Simulation summary

compound, symmetry, case, theory, remark, result
C20H10N2, P-1, at 4 GPa, SCC-DFTB+LJ (tight binding), -, direction-averaged hole mass m_h (harmonic mean) 5.020 m_0
ordered Cd₀.₇₅Hg₀.₂₅S, Pmm2, -, mTASK, -, direction-averaged hole mass m_h (harmonic mean) 0.397 m_0
KGeO₂H, Cmcm, -, TASK, doubtful, direction-averaged hole mass m_h (harmonic mean) 2.088 m_0
C₆H₁₀F₆N₂Si, P2/c, P = 8 GPa, r2SCAN+rVV10, -, direction-averaged hole mass m_h (harmonic mean) 3.185 m_0
NaBaLaBr6, P3, -, vdW-DF2, doubtful, direction-averaged hole mass m_h (harmonic mean) 0.871 m_0
TeAsI, C2/m, -, MGGAC, -, direction-averaged hole mass m_h (harmonic mean) 1.016 m_0
KHBr₂, I4/mcm, strained +1.5% in shear between [001] and [100], BEEF-vdW, -, direction-averaged hole mass m_h (harmonic mean) 1.270 m_0; strain energy E_s 0.095 meV/atom; shear stress component 0.068 GPa
Sr₃Ga₃Ge₂TaO₁₄, P321, -, r2SCAN+D3(BJ), doubtful, direction-averaged hole mass m_h (harmonic mean) 3.290 m_0